Relaxed structures from a DFT study of Ta on Si's site at the Lomer edge dislocation in Si (Fd-3m)

They can include metastable forms and reference structures, such as a clean host or a free molecule. Learned potentials proposed many of the starting structures, and made any amorphous part.

The defect in the dipole's cell (Si559Ta, charge -1, net moment 2 μB), relaxed in r2SCAN:
560
Lattice="19.118 -19.3038 -1.9265 19.1181 19.3038 1.9234 0 0 15.3992" pbc="T T T"
Si 19.191 -17.245 -0.001
Si 21.21 -15.865 -0.002
Si 17.38 -15.84 -0.002
Si 15.884 -11.677 -0.002
Si 19.622 -11.737 -0.002
Si 23.466 -11.732 -0.002
Si 12.105 -11.569 -0.009
Si 25.448 -10.369 -0.002
Si 14.032 -10.3 -0.005
Si 17.776 -10.315 -0.002
Si 21.549 -10.344 -0.003
Si 8.274 -6.474 -0.002
Si 12.112 -6.48 -0.003
Si 15.832 -6.303 -0.001
Si 19.544 -6.182 -0.003
Si 23.406 -6.163 -0.002
Si 27.357 -6.04 -0.001
Si 31.278 -6.042 0
Si 10.195 -5.238 -0.001
Si 6.494 -5.021 -0.001
Si 13.897 -5.026 -0.002
Si 17.589 -4.808 -0.002
Si 21.413 -4.791 -0.004
Si 25.3 -4.738 -0.001
Si 33.334 -4.736 -0.001
Si 29.322 -4.583 0.002
Si 9.013 -1.24 0
Si 11.398 -1.239 0
Si 5.412 -0.763 0
Si 15.003 -0.759 -0.002
Si 1.536 -0.705 0
Si 18.892 -0.683 -0.017
Si 35.896 -0.662 -0.003
Si 22.771 -0.608 -0.031
Si 26.748 -0.616 0.043
Si 31.949 -0.542 -0.002
Si 18.845 -18.59 1.924
Si 17.572 -14.482 1.923
Si 21.39 -14.493 1.923
Si 19.525 -13.104 1.923
Si 23.394 -13.134 1.923
Si 15.819 -12.988 1.925
Si 10.173 -9.043 1.908
Si 14.042 -9.013 1.92
Si 17.783 -8.976 1.922
Si 21.552 -8.952 1.922
Si 25.449 -8.934 1.923
Si 29.311 -8.928 1.924
Si 12.107 -7.767 1.916
Si 8.261 -7.749 1.924
Si 15.889 -7.621 1.922
Si 19.632 -7.554 1.921
Si 23.473 -7.567 1.922
Si 27.378 -7.486 1.924
Si 10.202 -3.991 1.924
Si 6.59 -3.719 1.925
Si 13.814 -3.724 1.925
Si 17.414 -3.441 1.916
Si 21.251 -3.397 1.905
Si 25.189 -3.339 1.923
Si 33.461 -3.337 1.924
Si 29.337 -3.137 1.939
Si 8.513 -2.476 1.924
Si 11.892 -2.476 1.924
Si 4.99 -2.097 1.925
Si 15.416 -2.099 1.923
Si 19.231 -2.031 1.914
Si 23.105 -1.979 1.91
Si 35.567 -2.016 1.923
Si 31.567 -1.893 1.925
Si 7.941 1.897 1.925
Si 12.455 1.896 1.924
Si 3.935 2.024 1.925
Si 16.453 2.029 1.924
Si 20.311 2.075 1.931
Si 24.097 2.066 1.93
Si 34.51 2.103 1.922
Si 27.605 2.464 1.915
Si 30.989 2.481 1.923
Si 10.198 3.111 1.924
Si 6.043 3.343 1.925
Si 14.348 3.346 1.924
Si 18.29 3.447 1.925
Si 22.122 3.47 1.914
Si 25.677 3.707 1.906
Si 32.911 3.726 1.923
Si 29.291 3.985 1.918
Si 8.255 7.483 1.925
Si 12.127 7.484 1.926
Si 16.029 7.577 1.928
Si 19.85 7.603 1.948
Si 23.612 7.624 1.922
Si 27.333 7.682 1.882
Si 10.192 8.927 1.925
Si 14.052 8.937 1.926
Si 17.933 8.984 1.937
Si 21.721 8.988 1.924
Si 25.452 9.008 1.923
Si 29.269 8.967 1.903
Si 23.683 12.996 1.923
Si 16.107 13.144 1.926
Si 19.975 13.114 1.925
Si 18.111 14.502 1.925
Si 21.929 14.49 1.924
Si 27.116 -1.938 1.958
Si 19.193 -17.245 3.849
Si 21.212 -15.864 3.848
Si 17.383 -15.839 3.849
Si 19.625 -11.735 3.849
Si 23.467 -11.731 3.848
Si 25.449 -10.369 3.848
Si 21.55 -10.342 3.848
Si 8.278 -6.474 3.85
Si 12.105 -6.493 3.849
Si 15.832 -6.303 3.846
Si 19.546 -6.176 3.839
Si 23.402 -6.166 3.847
Si 27.354 -6.04 3.848
Si 10.198 -5.238 3.849
Si 6.496 -5.022 3.849
Si 13.891 -5.035 3.848
Si 17.589 -4.804 3.843
Si 21.415 -4.783 3.836
Si 25.294 -4.741 3.848
Si 33.332 -4.733 3.849
Si 9.01 -1.242 3.849
Si 11.393 -1.242 3.85
Si 14.989 -0.764 3.848
Si 18.86 -0.703 3.847
Si 35.899 -0.662 3.847
Si 31.955 -0.54 3.849
Si 7.549 0.545 3.85
Si 12.852 0.547 3.849
Si 16.793 0.676 3.848
Si 20.665 0.722 3.849
Si 34.09 0.77 3.848
Si 28.113 1.243 3.846
Si 30.495 1.247 3.848
Si 10.195 4.573 3.849
Si 6.169 4.742 3.849
Si 14.218 4.743 3.85
Si 21.923 4.821 3.845
Si 25.593 5.007 3.839
Si 33.008 5.028 3.848
Si 29.298 5.232 3.844
Si 8.232 6.035 3.849
Si 12.156 6.037 3.849
Si 16.108 6.173 3.85
Si 19.969 6.205 3.849
Si 23.677 6.312 3.847
Si 27.372 6.459 3.842
Si 31.218 6.469 3.846
Si 21.724 10.324 3.848
Si 25.457 10.292 3.848
Si 23.615 11.683 3.848
Si 22.12 15.847 3.849
Si 18.291 15.874 3.849
Si 20.309 17.254 3.849
Si 15.891 -11.673 3.85
Si 12.117 -11.56 3.85
Si 14.041 -10.293 3.85
Si 17.782 -10.309 3.851
Si 31.28 -6.046 3.853
Si 29.326 -4.591 3.857
Si 5.412 -0.763 3.85
Si 1.538 -0.705 3.85
Si 22.728 -0.664 3.855
Si 26.671 -0.557 3.853
Si 3.603 0.67 3.85
Si 24.532 0.765 3.865
Si 18.108 4.814 3.851
Si 14.055 10.371 3.851
Si 17.944 10.366 3.859
Si 16.028 11.747 3.855
Si 19.878 11.746 3.85
Si 12.132 11.817 3.851
Si 18.845 -18.59 5.774
Si 17.572 -14.482 5.774
Si 21.39 -14.493 5.774
Si 19.526 -13.104 5.774
Si 23.393 -13.135 5.773
Si 15.818 -12.988 5.775
Si 10.174 -9.042 5.791
Si 14.046 -9.009 5.778
Si 17.789 -8.967 5.775
Si 21.552 -8.949 5.773
Si 25.449 -8.934 5.773
Si 29.312 -8.929 5.772
Si 12.108 -7.766 5.783
Si 8.262 -7.748 5.776
Si 15.893 -7.615 5.776
Si 23.473 -7.567 5.773
Si 19.639 -7.54 5.774
Si 27.377 -7.486 5.772
Si 10.199 -3.993 5.775
Si 6.588 -3.72 5.775
Si 13.808 -3.726 5.772
Si 17.4 -3.453 5.773
Si 21.223 -3.431 5.773
Si 25.17 -3.345 5.773
Si 33.459 -3.336 5.774
Si 29.317 -3.119 5.773
Si 8.511 -2.476 5.774
Si 11.888 -2.478 5.775
Si 4.989 -2.097 5.775
Si 15.409 -2.102 5.772
Si 19.211 -2.047 5.773
Si 23.07 -2.031 5.773
Si 35.566 -2.016 5.772
Si 27.067 -1.903 5.773
Si 31.564 -1.892 5.773
Si 7.941 1.897 5.774
Si 12.453 1.896 5.774
Si 3.936 2.024 5.775
Si 16.45 2.027 5.774
Si 20.303 2.065 5.774
Si 24.091 2.101 5.774
Si 34.513 2.104 5.772
Si 27.611 2.472 5.773
Si 30.992 2.48 5.773
Si 10.198 3.111 5.774
Si 6.044 3.343 5.774
Si 14.347 3.345 5.774
Si 18.29 3.442 5.774
Si 22.112 3.469 5.774
Si 25.689 3.718 5.773
Si 32.914 3.726 5.773
Si 29.298 3.99 5.773
Si 8.257 7.482 5.774
Si 12.13 7.483 5.775
Si 16.034 7.573 5.774
Si 19.874 7.57 5.774
Si 23.61 7.622 5.774
Si 27.366 7.732 5.774
Si 10.194 8.925 5.774
Si 14.057 8.934 5.774
Si 17.95 8.964 5.774
Si 21.722 8.987 5.774
Si 25.452 9.01 5.774
Si 29.297 9 5.773
Si 23.685 12.996 5.773
Si 19.977 13.115 5.774
Si 16.104 13.15 5.775
Si 18.112 14.503 5.774
Si 21.931 14.49 5.774
Si 19.191 -17.246 7.699
Si 21.21 -15.865 7.698
Si 17.38 -15.84 7.699
Si 15.885 -11.674 7.699
Si 19.621 -11.736 7.699
Si 23.466 -11.731 7.698
Si 12.105 -11.567 7.708
Si 25.448 -10.369 7.698
Si 14.033 -10.298 7.703
Si 17.778 -10.31 7.698
Si 21.548 -10.343 7.698
Si 8.275 -6.474 7.702
Si 12.113 -6.479 7.702
Si 15.835 -6.299 7.703
Si 19.547 -6.176 7.707
Si 23.403 -6.165 7.699
Si 27.355 -6.041 7.697
Si 31.281 -6.046 7.692
Si 10.196 -5.238 7.701
Si 6.494 -5.021 7.701
Si 13.898 -5.025 7.701
Si 17.591 -4.801 7.704
Si 21.417 -4.783 7.71
Si 25.294 -4.741 7.697
Si 33.335 -4.737 7.696
Si 29.326 -4.591 7.689
Si 9.01 -1.242 7.699
Si 11.393 -1.241 7.7
Si 5.412 -0.763 7.7
Si 14.988 -0.765 7.698
Si 1.538 -0.705 7.7
Si 18.86 -0.703 7.7
Si 22.728 -0.664 7.692
Si 35.899 -0.662 7.697
Si 26.672 -0.557 7.693
Si 31.955 -0.54 7.697
Si 7.549 0.545 7.699
Si 12.852 0.547 7.699
Si 3.603 0.67 7.7
Si 16.793 0.676 7.699
Si 20.665 0.722 7.698
Si 24.532 0.765 7.682
Si 34.09 0.77 7.697
Si 28.113 1.243 7.699
Si 30.495 1.247 7.699
Si 10.195 4.573 7.699
Si 6.169 4.742 7.699
Si 14.218 4.743 7.699
Si 18.108 4.814 7.698
Si 21.923 4.82 7.703
Si 25.593 5.007 7.707
Si 33.008 5.027 7.698
Si 29.297 5.231 7.702
Si 8.232 6.035 7.699
Si 12.157 6.037 7.699
Si 16.108 6.173 7.699
Si 19.969 6.205 7.699
Si 23.676 6.311 7.7
Si 27.372 6.459 7.705
Si 31.218 6.469 7.7
Si 21.725 10.324 7.699
Si 25.458 10.293 7.7
Si 14.059 10.366 7.699
Si 17.945 10.366 7.691
Si 16.029 11.746 7.695
Si 19.879 11.746 7.698
Si 23.615 11.683 7.699
Si 12.136 11.81 7.699
Si 22.119 15.847 7.699
Si 18.29 15.874 7.699
Si 20.309 17.254 7.698
Si 18.842 -18.591 9.624
Si 17.563 -14.483 9.624
Si 21.386 -14.493 9.623
Si 19.52 -13.105 9.623
Si 23.39 -13.135 9.623
Si 15.809 -12.989 9.624
Si 10.177 -9.032 9.63
Si 14.044 -9.009 9.625
Si 17.783 -8.976 9.625
Si 21.553 -8.952 9.624
Si 25.449 -8.934 9.623
Si 29.312 -8.928 9.622
Si 8.257 -7.751 9.627
Si 12.111 -7.76 9.626
Si 15.891 -7.619 9.625
Si 19.632 -7.554 9.625
Si 23.473 -7.567 9.623
Si 27.378 -7.486 9.622
Si 10.202 -3.99 9.625
Si 6.589 -3.718 9.626
Si 13.816 -3.719 9.626
Si 17.414 -3.44 9.631
Si 21.251 -3.398 9.641
Si 25.19 -3.34 9.622
Si 33.463 -3.339 9.622
Si 29.337 -3.138 9.607
Si 8.513 -2.474 9.625
Si 11.892 -2.475 9.625
Si 4.989 -2.097 9.625
Si 15.418 -2.095 9.625
Si 19.231 -2.03 9.634
Si 23.105 -1.98 9.635
Si 35.567 -2.017 9.622
Si 27.116 -1.938 9.588
Si 31.568 -1.895 9.62
Si 7.941 1.897 9.624
Si 12.456 1.896 9.625
Si 3.935 2.024 9.625
Si 16.452 2.029 9.624
Si 20.311 2.075 9.616
Si 24.097 2.065 9.618
Si 34.51 2.103 9.623
Si 27.605 2.463 9.63
Si 30.989 2.481 9.624
Si 10.198 3.111 9.625
Si 6.043 3.343 9.624
Si 14.348 3.346 9.625
Si 18.29 3.446 9.623
Si 22.122 3.47 9.634
Si 25.677 3.707 9.64
Si 32.911 3.725 9.623
Si 29.29 3.984 9.629
Si 8.255 7.482 9.624
Si 12.127 7.484 9.623
Si 16.03 7.576 9.622
Si 19.85 7.602 9.6
Si 23.612 7.623 9.625
Si 10.192 8.926 9.624
Si 14.053 8.935 9.624
Si 17.933 8.984 9.612
Si 21.721 8.987 9.624
Si 25.453 9.008 9.624
Si 29.269 8.967 9.643
Si 23.683 12.996 9.624
Si 16.108 13.144 9.622
Si 19.975 13.114 9.623
Si 18.111 14.503 9.623
Si 21.929 14.49 9.624
Si 27.333 7.682 9.665
Si 19.18 -17.244 11.548
Si 21.203 -15.865 11.548
Si 17.363 -15.841 11.548
Si 15.885 -11.677 11.549
Si 19.622 -11.737 11.548
Si 23.466 -11.732 11.548
Si 12.109 -11.563 11.549
Si 25.448 -10.369 11.548
Si 14.036 -10.297 11.549
Si 17.777 -10.314 11.549
Si 21.549 -10.344 11.548
Si 8.274 -6.472 11.55
Si 12.112 -6.479 11.549
Si 15.832 -6.303 11.549
Si 19.544 -6.182 11.549
Si 23.406 -6.163 11.548
Si 27.357 -6.04 11.547
Si 31.279 -6.043 11.547
Si 10.195 -5.238 11.55
Si 6.493 -5.021 11.55
Si 13.897 -5.026 11.55
Si 17.589 -4.807 11.549
Si 21.413 -4.791 11.55
Si 25.3 -4.738 11.547
Si 33.334 -4.736 11.547
Si 29.323 -4.583 11.545
Si 9.013 -1.239 11.549
Si 11.398 -1.239 11.55
Si 35.896 -0.662 11.548
Si 26.749 -0.617 11.504
Si 31.95 -0.543 11.547
Si 7.548 0.546 11.55
Si 12.86 0.55 11.55
Si 3.602 0.67 11.55
Si 24.725 0.756 11.516
Si 34.083 0.767 11.546
Si 30.495 1.248 11.549
Si 10.192 4.573 11.549
Si 6.166 4.742 11.549
Si 14.212 4.746 11.548
Si 18.098 4.826 11.541
Si 21.856 4.905 11.497
Si 32.994 5.027 11.548
Si 8.23 6.035 11.549
Si 12.152 6.039 11.549
Si 19.922 6.259 11.52
Si 23.679 6.3 11.544
Si 21.72 10.324 11.548
Si 14.055 10.371 11.548
Si 17.946 10.361 11.547
Si 16.03 11.744 11.548
Si 19.876 11.747 11.548
Si 23.612 11.682 11.549
Si 12.132 11.817 11.547
Si 22.119 15.847 11.549
Si 18.291 15.873 11.549
Si 20.309 17.254 11.549
Si 5.411 -0.763 11.55
Si 15.004 -0.758 11.55
Si 1.536 -0.705 11.55
Si 18.893 -0.683 11.565
Si 22.772 -0.61 11.577
Si 16.811 0.687 11.553
Si 20.698 0.768 11.558
Si 28.12 1.232 11.557
Si 29.266 5.217 11.563
Si 16.097 6.178 11.55
Si 27.289 6.364 11.588
Si 31.193 6.456 11.555
Si 25.451 10.289 11.552
Si 25.504 4.858 11.657
Si 18.842 -18.59 13.473
Si 17.563 -14.483 13.472
Si 21.386 -14.494 13.472
Si 19.52 -13.106 13.472
Si 23.391 -13.135 13.472
Si 15.807 -12.992 13.473
Si 10.178 -9.033 13.469
Si 14.045 -9.009 13.472
Si 17.785 -8.975 13.473
Si 21.554 -8.951 13.472
Si 25.451 -8.933 13.472
Si 29.312 -8.928 13.473
Si 8.257 -7.751 13.473
Si 12.111 -7.76 13.472
Si 15.891 -7.619 13.473
Si 19.634 -7.553 13.473
Si 23.475 -7.567 13.472
Si 27.379 -7.485 13.472
Si 10.201 -3.99 13.474
Si 6.589 -3.718 13.474
Si 13.814 -3.72 13.474
Si 17.407 -3.449 13.473
Si 21.233 -3.418 13.472
Si 25.19 -3.34 13.472
Si 33.461 -3.339 13.473
Si 29.327 -3.129 13.473
Si 8.513 -2.473 13.474
Si 11.891 -2.476 13.474
Si 4.989 -2.097 13.475
Si 15.417 -2.098 13.473
Si 19.222 -2.045 13.473
Si 23.09 -2.013 13.473
Si 35.566 -2.017 13.472
Si 27.099 -1.915 13.473
Si 31.565 -1.896 13.473
Ta 23.386 1.51 13.472
Si 7.939 1.897 13.474
Si 12.459 1.899 13.474
Si 3.93 2.025 13.475
Si 16.465 2.038 13.474
Si 20.356 2.147 13.474
Si 34.484 2.106 13.472
Si 27.466 2.433 13.472
Si 30.94 2.496 13.472
Si 10.197 3.111 13.474
Si 6.04 3.344 13.474
Si 25.285 3.288 13.473
Si 14.35 3.352 13.474
Si 18.296 3.471 13.475
Si 22.083 3.709 13.473
Si 32.877 3.727 13.472
Si 29.185 3.947 13.472
Si 8.255 7.483 13.474
Si 12.127 7.484 13.474
Si 16.028 7.579 13.474
Si 19.858 7.589 13.474
Si 23.599 7.612 13.473
Si 27.346 7.699 13.473
Si 10.192 8.926 13.474
Si 14.051 8.939 13.474
Si 17.94 8.976 13.474
Si 21.719 8.988 13.473
Si 25.444 8.997 13.473
Si 29.278 8.979 13.473
Si 23.681 12.997 13.473
Si 16.107 13.144 13.474
Si 19.975 13.114 13.474
Si 18.111 14.502 13.474
Si 21.928 14.491 13.474
Si 25.504 4.858 15.289
Si 7.548 0.546 15.399
Si 12.86 0.549 15.398
Si 3.602 0.67 15.4
Si 16.81 0.685 15.395
Si 20.697 0.768 15.389
Si 24.724 0.758 15.43
Si 34.083 0.767 15.397
Si 28.119 1.232 15.387
Si 30.495 1.25 15.396
Si 10.192 4.573 15.399
Si 6.166 4.742 15.399
Si 14.212 4.746 15.4
Si 18.098 4.827 15.408
Si 21.856 4.904 15.45
Si 32.993 5.026 15.396
Si 29.265 5.217 15.383
Si 8.23 6.036 15.399
Si 12.152 6.039 15.4
Si 16.096 6.179 15.399
Si 19.923 6.259 15.427
Si 23.678 6.301 15.402
Si 27.289 6.364 15.358
Si 31.193 6.455 15.389
Si 21.72 10.324 15.398
Si 25.452 10.289 15.395
Si 14.055 10.371 15.4
Si 17.946 10.362 15.402
Si 16.03 11.744 15.4
Si 19.876 11.747 15.399
Si 23.612 11.682 15.398
Si 12.132 11.818 15.399
Si 22.119 15.847 15.399
Si 18.29 15.873 15.399
Si 20.308 17.254 15.398
